compound; symmetry; case; functional; remark; result
thermally activated (plasma-free) ALD of TaSi2 on TaSi2(10-12) with Si termination, half-cycles in the order TaCl5, SiH2I2; -; doses: 10 Pa for 2 s then 100 Pa for 10 s, with 5 s purges; a mean-field microkinetic model on optB88-vdW//rev-vdW-DF2 (worse than guessing on published processes); "this model missed its lab check; some by-products' volatility is assumed; self-limited growth; the amount may depend on the film's assumed reach"; "net per-cycle Si growth at 400 °C 1.7 atoms/nm²; net per-cycle Ta growth at 400 °C 0.83 atoms/nm²"
aqueous [Fe(C5HF6O2)(H2O)4]²⁺; -; "octahedral, sextet, ligand bound by 2 carbonyl O; ligand, in any protonation state: hexafluoroacetylacetonate"; B3LYP-D4/C-PCM with no outer waters; -; "distance from the most positive H to its bonded O atom 0.974 Å; zero-point vibrational energy 431.4 kJ mol⁻¹; number of atoms directly bonded to the iron atom 6"
gas-phase dissociative ionization e⁻ + GeMe3(OCH2CF3) → GeMe2(OCH2CF3)⁺ + CH3 + 2 e⁻; -; -; ωB97M-V//ωB97X-D3(BJ); not checked against measurements; minimum energy thermochemically required for the reaction at 0 K 9.82 eV
amorphous mixed oxide of indium, gallium and zinc in the atomic proportions 2:1:1; -; "In atom (neighbours O at 2.12, 2.13, 2.21, 2.25, 2.25 and 2.35 Å; nearest metal Zn at 2.87 Å; 4.93 Å from the defect) at an O vacancy (charge +1; the missing O was bonded to 1 In, 1 Ga and 1 Zn; nearest metals Ga at 1.8 Å, In at 2.3 Å, Zn at 2.6 Å, Ga at 3.4 Å and Zn at 3.5 Å)"; HSE06 on r2SCAN geometries; "not checked against measurements; a learned potential made the glass; it may ionize in a larger cell; this method's Ga and In couplings were 30 to 70% too small in two measured radicals; the isotropic part lacks core polarization; this form is never the stable one in HSE06"; "a_iso(¹¹⁵In) 112 MHz; smallest-magnitude eigenvalue of the In-115 hyperfine matrix 109 MHz; ¹¹⁵In A-tensor principal value (middle by absolute value) 110 MHz; ¹¹⁵In hyperfine coupling tensor principal component (largest in magnitude) 118 MHz"
a Si dangling bond (backed by two N and one O) near the interface of Si4O5N2 on Si(001); -; 1.9 Å into the amorphous Si4O5N2 from interface 1, total charge 0, reaction: Si• + HF → Si-F + H; HISS + transition-state theory with a kT/h prefactor; "one path at one site in one model; the bonds that change differ from those named; the released atom ends up bonded, not free; may include a change elsewhere in the stack; not checked against measurements"; "log10 kf (kf in s⁻¹, ZPE-corrected) at 125 °C 0.1; log10 kf (kf in s⁻¹, ZPE-corrected) at 400 °C 5.6"
monoclinic scandium ruthenium carbide Sc3RuC4; C2/m, #12; r²SCAN geometry, b < c < a setting; DFT-r2SCAN; -; ρλ product (constant mean free path, from the direction-averaged conductivity) 27.1 ×10⁻¹⁶ Ω m²
CH3OH(a) → CH3O(a) + H(a) on RhAl(110)-Al/Rh; -; -; r2SCAN+rVV10//rev-vdW-DF2; the same calculation in rev-vdW-DF2 missed its lab check; "ETS − EIS, with the adsorbed reactant as initial state 0.54 eV; apparent activation barrier, referenced to the gas-phase reactant -0.23 eV"
gas-phase TiCl3⁺ production via e⁻ + TiCl3(NCO) → TiCl3⁺ + NCO + 2e⁻; -; -; B2GP-PLYP-D3(BJ)//ωB97X-D3(BJ); not checked against measurements; minimum energy thermochemically required for the reaction at 0 K 13.06 eV
gas-phase dissociative electron attachment e⁻ + W(iPr)F5 → W(iPr)F4⁻ + F; -; -; B2GP-PLYP-D3(BJ)//ωB97X-D3(BJ); not checked against measurements; minimum energy thermochemically required for the reaction at 0 K 2.44 eV
Si(110), with one H on each top Si atom; -; "etch step (*Si)(*SiH)SiF2 + HF(g) + H2O(g) → (*SiH)SiF3 + *SiH + H2O(g) (HF breaking the Si-Si back bond, with H2O as the proton's relay; once the site has reacted with 1 HF), 1.25 nm² cell"; r2SCAN+rVV10; -; outward surface dipole change per cell from before to after the step, with any gas-phase product removed -0.17 e Å
P21/c monoclinic phase of HfO2 with Mg dopants at 6.25% of cation sites and charge-neutralizing O vacancies at 3.12% of sites; -; on a (001) polar-phase template at 0% epitaxial strain, in its own energetically favored orientation, one Hf30Mg2O62 quasirandom configuration; DFT-PBEsol; not checked against measurements; "orientationally averaged static dielectric constant, clamped cell 17.4; static εzz at fixed strain, z along the film normal, the long axis along z and the twofold axis normal to z 15.1; orientationally averaged ε∞ 4.82; lowest principal low-frequency permittivity at constant strain, electronic plus ionic 14.9; middle principal static relative permittivity at fixed strain 18.5; highest principal component of the static clamped-strain permittivity 18.7"
the reaction SiI2CH2CHCH2* → CH2CHCH2* + SiI2* on Ni-terminated δ-Ni2Si(100) (axes b < a < c); -; -; harmonic transition-state theory on r2SCAN+rVV10//rev-vdW-DF2; the same calculation in rev-vdW-DF2 missed its lab check on barriers; "log10 kf(200 °C) in s⁻¹ 2.6; log10 kf(300 °C) in s⁻¹ 4.4; log10 kf(400 °C) in s⁻¹ 5.7"
reaction NiCp2* → Ni(cyclo[CCHCHCHCH])(Cp)* + H* on Ni/Si-terminated NiSi(111) precovered with 2.6 Si per nm²; -; lateral cell area: 1.54 nm²; harmonic transition-state theory on optB88-vdW//rev-vdW-DF2; "the same calculation in rev-vdW-DF2 missed its lab check on clean surfaces' barriers; may be too fast, as any rise to the separated fragments isn't counted"; "log10 kf(200 °C) in s⁻¹ 3.6; log10 kf(300 °C) in s⁻¹ 5.5; log10 kf(400 °C) in s⁻¹ 6.8; log10 of the fraction of gas-phase collisions with the surface that lead to reaction at 300 °C -0.2"
amorphous SiO_x network with stoichiometry x = 1.75 (represented by Si40O70); -; reaction Si-O + NH3 → Si-NH2 + H-O of one molecule with one Si-O bond, one selected typical bond of 1.63 Å, first shell of 3 O and 1 Si around the attacked Si and 2 Si around the departing O, whose bond angle is 144°; transition-state theory on r2SCAN+rVV10; "not checked against measurements; the glass is a bond-switching model; no tunnelling or back reaction"; "log10 of the pre-exponential factor in s⁻¹ at 25 °C, including the zero-point contribution 11.9; log10 of the rate constant in s⁻¹ from the pre-reaction complex at 400 °C -8.3; log10(r/s⁻¹) for the per-bond rate r at 400 °C and an equilibrium gas pressure of 1 bar -10.8; log10 of the pre-exponential factor in s⁻¹ at 400 °C, including the zero-point contribution 11.3; log10 of the rate constant in s⁻¹ from the pre-reaction complex at 900 °C -0.2; log10(r/s⁻¹) for the per-bond rate r at 900 °C and an equilibrium gas pressure of 1 bar -3.9"
SiO2 layer on Si0.75Ge0.25(110) strained to match silicon in-plane; -; Si dangling bond (backed by three Si, a centre of the Pb family) near the interface, 0.9 Å into the Si0.75Ge0.25 from interface 1, total charge 0, reaction: Si• + H2 → Si-H + H; DFT-HSE06; "one path at one site in one model; the released atom ends up bonded, not free; the reactants have a lower arrangement; the products have a lower arrangement; this method missed its lab check"; energy of reaction (final minus initial state) 0.15 eV
gaseous CrOF4; -; name: tetrafluorooxochromium; binary-encounter-Bethe (BEB) theory on Hartree-Fock orbitals with an ωB97M-V threshold; "not checked against measurements; its ionization threshold is unsure; Hartree-Fock's electronic state may differ from DFT's"; "total EI cross section (200 eV) 7.29 Å²; total EI cross section (500 eV) 4.99 Å²; total EI cross section (1000 eV) 3.23 Å²"
antiparallel bilayer of PtS2 on H-MoTe2 in AbA CbA stacking; -; stacking sequence read from the bottom up, capital letters denote anions, lattice-matched by strain; rev-vdW-DF2 with spin-orbit coupling; not checked against measurements; calculated band gap Eg 0.6 eV
α-quartz silicon dioxide; P3_221, #154; silver at the silicon position, charge 0, spin 1/2, about C2 symmetry, nucleus: Si with 4 O at 1.60 to 1.62 Å, 3.6 Å from the atom with the most spin, mean of 2 alike; DFT-HSE06; HSE06, which gave the structure, may spread the hole too far; "site spin magnetisation (Voronoi-cell integration) 0.001 electrons; s-projected spin magnetization within the atom's PAW sphere 0.001 electrons; atomic p spin population ρp (PAW sphere) 0.002 electrons"
O_N in the TiN(001)/a-HfO2/TiN(001) stack with 5.2 excess O per nm²; -; electrode plane in contact with the oxide, interface 1, first shell of 1 Hf + 5 Ti, defect coverage 8.6×10¹³ cm⁻²; LAK; "one site in one model; only its sign was checked against measurements"; electron barrier shift (positive for an increase in effective work function) -0.09 eV
Si0.5Ge0.5(100), with OH on each dimer's Si and H on its Ge, on alternate sides of the row; -; reaction O-H* + MoO2Cl2 → O-MoO2Cl* + HCl (first ligand exchange), lateral cell area of 1.22 nm²; RPBE//r2SCAN+rVV10; "r2SCAN+rVV10 missed its lab check on barriers; one random arrangement of the alloy"; "Ea from the adsorbed state 0.58 eV; energy of the transition state above the separated reactants 0.80 eV; ΔE‡_rev (adsorbed products) 0.79 eV; Ea,overall incl. desorption (largest energy increase from any state to a later one) 0.80 eV"
amorphous Al2O3 surface with an OH density of 7.2 nm⁻²; -; "reaction [C4H4N]* + MoCl5 → Cl* + [C4H4N]MoCl4 at a full inhibitor layer of pyrrole (bound by pyrrole + OH* → C4H4N* + H2O; 2.7 per nm²), less one molecule per cell,, slab cell with a surface area of 1.11 nm²"; optB88-vdW//r2SCAN+rVV10; "not checked against measurements; from a constrained structure, not a true saddle; one patch of a glass that a learned potential made; the slab has a lower form"; "saddle-point energy relative to the isolated reactants -0.99 eV; activation barrier relative to the adsorbed state 0.78 eV"
a-Si3N4 with 4.3 NH2/nm² and 4.3 NH/nm²; -; reaction N-H* + PCl3 → N-PCl2* + HCl, slab cell with a surface area of 1.16 nm²; rev-vdW-DF2//r2SCAN+rVV10; "r2SCAN+rVV10 missed its lab check on barriers; its edge-sharing tetrahedra may be unusually reactive; one patch of a glass that a learned potential made; the adsorbed molecule has a nearly broken bond; the slab has a lower form"; activation barrier relative to the adsorbed state 0.38 eV
amorphous Ga-Zn-O with Ga:Zn = 5:1; -; O atom (bonded to 2 Ga and 1 Zn at 1.88 to 1.92 Å), quenched sample no. 2, free of defects; DFT-r2SCAN; "such values missed their lab check; a learned potential made the glass"; "¹⁷O NMR quadrupolar coupling parameter C_Q 3.91 MHz; asymmetry ηQ of the quadrupole coupling tensor 0.73"
OH-terminated amorphous InGaZnO4 (6.9 OH nm⁻²); -; "Al atom (in C3H8AlO2; bonded to 2 O, and to 2 O of the surface) of the adsorbed product of the step O-AlMe(OiPr)* + H2O → O-Al(OH)(OiPr)* + CH4 (earlier: AlMe2(OiPr) monomer binds at O-H and loses Me as CH4), surface coverage 0.86 nm⁻²"; HSE06 ΔSCF on r2SCAN+rVV10 geometries; "its lab check passed, but had no case like this; one small patch, and a learned potential made the glass; the surface is metastable, as it has a lower form; its calibration, in a metal, may not carry over; the product may have lower forms"; Al 2p3/2 XPS binding energy referred to the vacuum level of the surface before adsorption and calibrated to a single measured peak 78.61 eV